Relaxed structures from a DFT study of Be on Ga's site at the perfect basal screw dislocation in GaN (P63mc)

They can include metastable forms and reference structures, such as a clean host or a free molecule. Learned potentials proposed many of the starting structures, and made any amorphous part.

The defect in the perfect supercell (BeGa287N288, net moment 1 μB), relaxed in r2SCAN:
576
Lattice="16.5425 -15.5511 0 16.5425 15.5511 0 0 0 12.7345" pbc="T T T"
N 18.378 -13.398 0.001
Ga 14.705 -12.968 0
N 14.702 -11.013 0
N 20.221 -11.003 0.001
Ga 12.862 -10.374 0.001
Ga 18.378 -10.374 0.001
N 12.864 -8.421 0.001
N 18.378 -8.421 0.001
N 23.893 -8.421 0.001
Ga 9.187 -7.781 0
Ga 14.7 -7.78 0
Ga 20.217 -7.781 0
N 9.186 -5.828 0
N 14.701 -5.828 0
N 20.217 -5.828 0
N 25.732 -5.828 0
Ga 7.347 -5.188 0
Ga 12.862 -5.189 0.001
Ga 18.378 -5.189 0.001
Ga 23.895 -5.189 0
N 7.346 -3.235 0
N 12.862 -3.236 0
N 18.379 -3.236 0.001
N 23.895 -3.236 0
N 29.41 -3.237 0
Ga 3.661 -2.585 0
Ga 9.183 -2.597 0
Ga 14.7 -2.598 0
Ga 20.217 -2.597 0
Ga 25.734 -2.597 0
N 3.54 -0.62 0
N 9.177 -0.643 0
N 14.7 -0.644 0
N 20.217 -0.644 0
N 25.734 -0.644 0
N 31.248 -0.646 0
Be 1.836 -0.397 0.001
Ga 7.334 -0.007 0
Ga 12.861 -0.006 0
Ga 18.378 -0.006 0.001
Ga 23.896 -0.006 0.001
Ga 29.417 -0.006 0
N 7.348 1.948 0.001
N 12.863 1.947 0
N 18.378 1.947 0
N 23.894 1.947 0
N 29.41 1.948 0.001
Ga 3.715 2.588 0.001
Ga 9.186 2.585 0
Ga 14.701 2.585 0
Ga 20.217 2.585 0
Ga 25.732 2.585 0
N 9.188 4.539 0
N 14.702 4.538 0
N 20.217 4.538 0
N 25.731 4.539 0
Ga 7.35 5.176 0.001
Ga 12.864 5.178 0
Ga 18.378 5.176 0.001
Ga 23.892 5.178 0.001
N 12.865 7.132 0
N 18.378 7.129 0.001
N 23.892 7.131 0
Ga 9.189 7.769 0
Ga 14.704 7.771 0
Ga 20.217 7.767 0
N 14.705 9.725 0
N 20.217 9.718 0
Ga 12.867 10.362 0
Ga 18.378 10.353 0
N 18.378 12.296 0
Ga 14.705 12.955 0
N 0.985 -0.619 1.479
N 15.621 -13.608 1.593
Ga 17.439 -12.963 1.629
N 11.945 -11.012 1.593
N 17.457 -11.003 1.597
Ga 15.614 -10.371 1.593
Ga 21.14 -10.371 1.598
N 10.106 -8.42 1.592
N 15.621 -8.419 1.592
N 21.136 -8.419 1.593
Ga 11.944 -7.781 1.592
Ga 17.459 -7.781 1.593
Ga 22.976 -7.781 1.592
N 6.428 -5.827 1.592
N 11.944 -5.828 1.592
N 17.459 -5.828 1.592
N 22.975 -5.828 1.592
Ga 10.105 -5.189 1.592
Ga 15.62 -5.189 1.593
Ga 21.137 -5.189 1.592
Ga 26.652 -5.189 1.592
N 4.587 -3.232 1.588
N 10.104 -3.236 1.592
N 15.621 -3.236 1.592
N 21.137 -3.236 1.592
N 26.653 -3.236 1.592
Ga 6.423 -2.593 1.59
Ga 11.942 -2.597 1.592
Ga 17.459 -2.597 1.592
Ga 22.976 -2.597 1.592
Ga 28.492 -2.597 1.592
N 6.399 -0.64 1.583
N 11.94 -0.644 1.592
N 17.459 -0.644 1.592
N 22.976 -0.644 1.592
N 28.493 -0.644 1.591
Ga 4.537 -0.017 1.563
Ga 10.1 -0.006 1.591
Ga 15.62 -0.006 1.592
Ga 21.137 -0.006 1.592
Ga 26.655 -0.006 1.592
Ga 32.218 -0.017 1.562
N 4.593 1.943 1.593
N 10.105 1.947 1.592
N 15.621 1.947 1.592
N 21.136 1.947 1.592
N 26.651 1.947 1.592
Ga 6.432 2.581 1.595
Ga 11.944 2.586 1.592
Ga 17.459 2.585 1.592
Ga 22.975 2.585 1.592
Ga 28.489 2.585 1.592
N 6.431 4.537 1.593
N 11.945 4.539 1.592
N 17.459 4.538 1.593
N 22.974 4.539 1.592
Ga 10.107 5.177 1.592
Ga 15.621 5.177 1.592
Ga 21.136 5.177 1.593
Ga 26.649 5.178 1.592
N 10.108 7.131 1.592
N 15.621 7.13 1.592
N 21.135 7.13 1.593
Ga 11.946 7.77 1.592
Ga 17.459 7.768 1.593
Ga 22.972 7.771 1.592
N 11.947 9.724 1.592
N 17.459 9.719 1.593
Ga 15.626 10.365 1.592
Ga 21.132 10.364 1.59
N 15.629 12.319 1.591
Ga 17.466 12.966 1.582
Ga 1.836 -0.017 3.128
N 18.378 -13.608 3.186
Ga 14.701 -12.971 3.185
N 14.702 -11.014 3.184
N 20.217 -11.013 3.184
Ga 12.863 -10.374 3.185
Ga 18.382 -10.371 3.191
N 12.864 -8.421 3.184
N 18.379 -8.419 3.185
N 23.893 -8.42 3.184
Ga 9.187 -7.781 3.184
Ga 14.701 -7.781 3.186
Ga 20.217 -7.78 3.185
N 9.186 -5.827 3.184
N 14.701 -5.828 3.184
N 20.217 -5.828 3.184
N 25.732 -5.828 3.184
Ga 7.347 -5.188 3.183
Ga 12.862 -5.189 3.184
Ga 18.378 -5.189 3.184
Ga 23.894 -5.189 3.184
N 7.345 -3.234 3.182
N 12.862 -3.236 3.184
N 18.379 -3.236 3.184
N 23.895 -3.236 3.184
N 29.413 -3.234 3.183
Ga 3.673 -2.596 3.184
Ga 9.183 -2.597 3.183
Ga 14.7 -2.598 3.184
Ga 20.217 -2.597 3.184
Ga 25.734 -2.597 3.184
N 3.673 -0.646 3.184
N 9.176 -0.643 3.18
N 14.7 -0.645 3.184
N 20.217 -0.644 3.184
N 25.735 -0.644 3.184
N 31.271 -0.64 3.165
Ga 7.331 -0.008 3.175
Ga 12.86 -0.006 3.184
Ga 18.378 -0.006 3.184
Ga 23.896 -0.006 3.184
Ga 29.426 -0.008 3.176
N 7.348 1.946 3.185
N 12.863 1.947 3.184
N 18.378 1.947 3.184
N 23.894 1.947 3.184
N 29.408 1.946 3.184
Ga 3.673 2.582 3.183
Ga 9.186 2.584 3.184
Ga 14.701 2.586 3.184
Ga 20.217 2.585 3.184
Ga 25.732 2.585 3.184
N 9.188 4.538 3.184
N 14.702 4.539 3.184
N 20.216 4.538 3.184
N 25.731 4.539 3.184
Ga 7.351 5.177 3.185
Ga 12.864 5.178 3.184
Ga 18.378 5.177 3.184
Ga 23.892 5.178 3.184
N 12.865 7.131 3.184
N 18.379 7.13 3.185
N 23.892 7.131 3.184
Ga 9.19 7.77 3.184
Ga 14.703 7.771 3.184
Ga 20.216 7.771 3.184
N 14.705 9.725 3.183
N 20.215 9.725 3.183
Ga 12.868 10.364 3.184
Ga 18.377 10.365 3.182
N 18.376 12.32 3.179
Ga 14.71 12.958 3.181
N 15.622 -13.603 4.776
Ga 17.461 -12.972 4.779
N 11.945 -11.013 4.776
N 17.46 -11.015 4.776
Ga 15.622 -10.376 4.776
Ga 21.137 -10.375 4.777
N 10.106 -8.42 4.776
N 15.621 -8.421 4.776
N 21.136 -8.421 4.776
Ga 11.944 -7.781 4.776
Ga 17.458 -7.781 4.777
Ga 22.975 -7.781 4.776
N 6.43 -5.827 4.776
N 11.944 -5.828 4.776
N 17.459 -5.828 4.776
N 22.975 -5.828 4.776
Ga 10.105 -5.189 4.776
Ga 15.62 -5.189 4.776
Ga 21.137 -5.189 4.776
Ga 26.653 -5.189 4.776
N 4.591 -3.236 4.775
N 10.103 -3.235 4.775
N 15.62 -3.236 4.776
N 21.137 -3.236 4.776
N 26.654 -3.235 4.775
Ga 6.428 -2.596 4.775
Ga 11.942 -2.597 4.775
Ga 17.459 -2.597 4.776
Ga 22.976 -2.597 4.776
Ga 28.494 -2.596 4.775
N 0.926 -0.639 4.755
N 6.426 -0.644 4.775
N 11.939 -0.644 4.775
N 17.458 -0.645 4.776
N 22.977 -0.644 4.776
N 28.5 -0.643 4.771
Ga 4.587 -0.007 4.772
Ga 10.099 -0.007 4.773
Ga 15.619 -0.006 4.776
Ga 21.138 -0.006 4.776
Ga 26.659 -0.007 4.774
Ga 32.173 -0.007 4.769
N 4.591 1.948 4.775
N 10.105 1.947 4.776
N 15.621 1.947 4.776
N 21.137 1.947 4.776
N 26.652 1.947 4.776
Ga 6.429 2.584 4.776
Ga 11.944 2.585 4.776
Ga 17.459 2.586 4.776
Ga 22.975 2.586 4.776
Ga 28.49 2.584 4.776
N 6.431 4.539 4.776
N 11.945 4.539 4.776
N 17.459 4.539 4.776
N 22.974 4.539 4.776
Ga 10.107 5.178 4.776
Ga 15.621 5.178 4.776
Ga 21.135 5.178 4.776
Ga 26.65 5.177 4.776
N 10.108 7.131 4.776
N 15.622 7.132 4.776
N 21.135 7.132 4.776
Ga 11.947 7.771 4.776
Ga 17.46 7.772 4.776
Ga 22.973 7.77 4.776
N 11.948 9.724 4.775
N 17.461 9.725 4.775
Ga 15.623 10.364 4.775
Ga 21.134 10.362 4.776
N 15.624 12.317 4.775
Ga 17.461 12.959 4.772
N 18.38 -13.607 6.368
Ga 14.704 -12.967 6.368
N 14.703 -11.012 6.368
N 20.216 -11.013 6.368
Ga 12.864 -10.374 6.368
Ga 18.378 -10.375 6.368
N 12.864 -8.42 6.368
N 18.378 -8.421 6.368
N 23.893 -8.42 6.368
Ga 9.187 -7.781 6.368
Ga 14.701 -7.782 6.368
Ga 20.217 -7.782 6.368
N 9.187 -5.828 6.368
N 14.701 -5.829 6.368
N 20.217 -5.829 6.368
N 25.733 -5.827 6.368
Ga 7.348 -5.189 6.368
Ga 12.862 -5.189 6.368
Ga 18.379 -5.189 6.368
Ga 23.895 -5.189 6.368
N 7.347 -3.236 6.368
N 12.862 -3.236 6.368
N 18.379 -3.236 6.368
N 23.896 -3.236 6.368
N 29.411 -3.235 6.368
Ga 3.673 -2.596 6.368
Ga 9.184 -2.597 6.368
Ga 14.7 -2.597 6.368
Ga 20.217 -2.597 6.368
Ga 25.735 -2.597 6.368
N 3.674 -0.644 6.368
N 9.184 -0.644 6.368
N 14.699 -0.644 6.368
N 20.217 -0.645 6.368
N 25.739 -0.644 6.368
N 31.255 -0.642 6.368
Ga 1.836 -0.01 6.368
Ga 7.345 -0.007 6.368
Ga 12.859 -0.006 6.368
Ga 18.378 -0.006 6.368
Ga 23.898 -0.006 6.368
Ga 29.416 -0.006 6.368
N 7.348 1.947 6.368
N 12.863 1.947 6.368
N 18.379 1.947 6.368
N 23.895 1.947 6.368
N 29.409 1.947 6.368
Ga 3.674 2.584 6.368
Ga 9.186 2.585 6.368
Ga 14.701 2.586 6.368
Ga 20.217 2.586 6.368
Ga 25.733 2.585 6.368
N 9.188 4.539 6.368
N 14.702 4.539 6.368
N 20.216 4.539 6.368
N 25.731 4.539 6.368
Ga 7.351 5.177 6.368
Ga 12.864 5.178 6.368
Ga 18.378 5.178 6.368
Ga 23.893 5.178 6.368
N 12.865 7.132 6.368
N 18.378 7.132 6.368
N 23.892 7.131 6.368
Ga 9.189 7.77 6.368
Ga 14.703 7.771 6.368
Ga 20.216 7.771 6.368
N 14.704 9.724 6.368
N 20.215 9.724 6.368
Ga 12.867 10.363 6.368
Ga 18.378 10.366 6.368
N 18.377 12.319 6.367
Ga 14.707 12.955 6.368
N 15.622 -13.603 7.96
Ga 17.461 -12.972 7.957
N 11.945 -11.013 7.959
N 17.46 -11.015 7.959
Ga 15.622 -10.376 7.96
Ga 21.137 -10.375 7.958
N 10.106 -8.42 7.96
N 15.621 -8.421 7.96
N 21.136 -8.421 7.96
Ga 11.944 -7.781 7.959
Ga 17.458 -7.781 7.958
Ga 22.975 -7.782 7.959
N 6.43 -5.827 7.96
N 11.944 -5.828 7.96
N 17.459 -5.828 7.96
N 22.975 -5.828 7.959
Ga 10.105 -5.189 7.96
Ga 15.62 -5.189 7.959
Ga 21.137 -5.189 7.959
Ga 26.652 -5.189 7.96
N 4.591 -3.236 7.96
N 10.103 -3.235 7.96
N 15.62 -3.236 7.959
N 21.137 -3.236 7.959
N 26.654 -3.235 7.96
Ga 6.428 -2.596 7.96
Ga 11.942 -2.597 7.96
Ga 17.459 -2.597 7.959
Ga 22.976 -2.597 7.959
Ga 28.494 -2.596 7.96
N 0.926 -0.639 7.98
N 6.426 -0.644 7.96
N 11.939 -0.644 7.96
N 17.458 -0.645 7.959
N 22.977 -0.644 7.959
N 28.5 -0.643 7.964
Ga 4.587 -0.007 7.963
Ga 10.099 -0.007 7.962
Ga 15.619 -0.006 7.959
Ga 21.138 -0.006 7.959
Ga 26.659 -0.007 7.961
Ga 32.173 -0.007 7.966
N 4.591 1.948 7.961
N 10.105 1.947 7.96
N 15.621 1.947 7.959
N 21.137 1.947 7.959
N 26.652 1.947 7.96
Ga 6.429 2.584 7.96
Ga 11.944 2.585 7.96
Ga 17.459 2.586 7.959
Ga 22.975 2.586 7.959
Ga 28.49 2.584 7.96
N 6.431 4.539 7.959
N 11.945 4.539 7.96
N 17.459 4.539 7.959
N 22.974 4.539 7.959
Ga 10.107 5.178 7.96
Ga 15.621 5.178 7.96
Ga 21.135 5.178 7.96
Ga 26.65 5.177 7.959
N 10.108 7.131 7.96
N 15.622 7.132 7.96
N 21.135 7.132 7.96
Ga 11.947 7.771 7.96
Ga 17.46 7.771 7.96
Ga 22.973 7.77 7.96
N 11.948 9.724 7.96
N 17.461 9.725 7.96
Ga 15.623 10.364 7.96
Ga 21.134 10.362 7.96
N 15.623 12.317 7.96
Ga 17.461 12.959 7.963
N 18.378 -13.609 9.55
Ga 18.382 -10.371 9.545
Ga 14.701 -7.781 9.55
Ga 14.701 -12.971 9.551
N 14.702 -11.014 9.552
N 20.217 -11.013 9.551
Ga 12.863 -10.374 9.551
N 12.864 -8.421 9.551
N 18.379 -8.419 9.551
N 23.893 -8.42 9.551
Ga 9.187 -7.781 9.551
Ga 20.217 -7.78 9.55
N 9.186 -5.827 9.552
N 14.701 -5.828 9.551
N 20.217 -5.828 9.551
N 25.732 -5.828 9.551
Ga 7.347 -5.188 9.552
Ga 12.862 -5.189 9.551
Ga 18.378 -5.189 9.551
Ga 23.894 -5.189 9.551
N 7.345 -3.234 9.554
N 12.862 -3.236 9.551
N 18.379 -3.236 9.551
N 23.895 -3.236 9.551
N 29.413 -3.234 9.553
Ga 3.673 -2.596 9.551
Ga 9.183 -2.597 9.553
Ga 14.7 -2.598 9.551
Ga 20.217 -2.597 9.551
Ga 25.734 -2.597 9.551
N 3.673 -0.646 9.551
N 9.176 -0.643 9.555
N 14.7 -0.644 9.551
N 20.217 -0.645 9.551
N 25.735 -0.644 9.551
N 31.271 -0.64 9.57
Ga 1.836 -0.018 9.607
Ga 7.331 -0.008 9.56
Ga 12.86 -0.006 9.552
Ga 18.378 -0.006 9.551
Ga 23.896 -0.006 9.551
Ga 29.426 -0.008 9.559
N 7.348 1.946 9.551
N 12.863 1.947 9.551
N 18.378 1.947 9.551
N 23.894 1.947 9.551
N 29.408 1.946 9.552
Ga 3.673 2.582 9.553
Ga 9.186 2.584 9.551
Ga 14.701 2.586 9.551
Ga 20.217 2.585 9.551
Ga 25.732 2.585 9.551
N 9.188 4.538 9.551
N 14.702 4.539 9.551
N 20.217 4.538 9.551
N 25.731 4.539 9.551
Ga 7.351 5.177 9.551
Ga 12.864 5.178 9.551
Ga 18.378 5.177 9.551
Ga 23.892 5.178 9.551
N 12.865 7.131 9.551
N 18.379 7.13 9.55
N 23.892 7.131 9.552
Ga 9.19 7.77 9.551
Ga 14.703 7.771 9.552
Ga 20.216 7.771 9.552
N 14.705 9.725 9.552
N 20.215 9.725 9.552
Ga 12.868 10.364 9.552
Ga 18.377 10.365 9.554
N 18.376 12.32 9.556
Ga 14.71 12.958 9.554
N 15.621 -13.608 11.142
Ga 17.439 -12.963 11.107
N 11.945 -11.012 11.143
N 17.457 -11.004 11.139
Ga 15.614 -10.371 11.143
Ga 21.14 -10.371 11.137
N 10.106 -8.42 11.143
N 15.621 -8.419 11.143
N 21.136 -8.419 11.143
Ga 11.944 -7.781 11.143
Ga 17.459 -7.781 11.143
Ga 22.976 -7.781 11.143
N 6.428 -5.827 11.143
N 11.944 -5.828 11.143
N 17.459 -5.828 11.143
N 22.975 -5.828 11.143
Ga 10.105 -5.189 11.143
Ga 15.62 -5.189 11.143
Ga 21.137 -5.189 11.143
Ga 26.652 -5.189 11.143
N 4.587 -3.232 11.148
N 10.104 -3.236 11.143
N 15.621 -3.236 11.143
N 21.137 -3.236 11.143
N 26.653 -3.236 11.143
Ga 6.423 -2.593 11.146
Ga 11.942 -2.597 11.143
Ga 17.459 -2.597 11.143
Ga 22.976 -2.597 11.143
Ga 28.492 -2.597 11.144
N 11.94 -0.644 11.143
N 17.459 -0.644 11.143
N 22.976 -0.644 11.143
N 28.493 -0.644 11.144
Ga 10.1 -0.006 11.144
Ga 15.62 -0.006 11.143
Ga 21.137 -0.006 11.143
Ga 26.655 -0.006 11.143
N 4.593 1.943 11.143
N 10.105 1.947 11.143
N 15.621 1.947 11.143
N 21.136 1.947 11.143
N 26.651 1.947 11.143
Ga 6.432 2.581 11.141
Ga 11.944 2.586 11.143
Ga 17.459 2.585 11.143
Ga 22.975 2.585 11.143
Ga 28.489 2.585 11.143
N 6.431 4.537 11.142
N 11.945 4.539 11.143
N 17.459 4.538 11.143
N 22.974 4.539 11.143
Ga 10.107 5.177 11.143
Ga 15.621 5.177 11.143
Ga 21.136 5.177 11.143
Ga 26.649 5.178 11.143
N 10.108 7.131 11.143
N 15.621 7.13 11.143
N 21.135 7.13 11.142
Ga 11.946 7.77 11.143
Ga 17.459 7.767 11.142
Ga 22.972 7.771 11.143
N 11.947 9.724 11.143
N 17.459 9.719 11.142
Ga 15.626 10.365 11.143
Ga 21.132 10.364 11.146
N 15.629 12.319 11.145
N 6.399 -0.64 11.152
Ga 4.537 -0.017 11.172
Ga 32.218 -0.017 11.174
Ga 17.466 12.966 11.153
N 0.985 -0.619 11.257
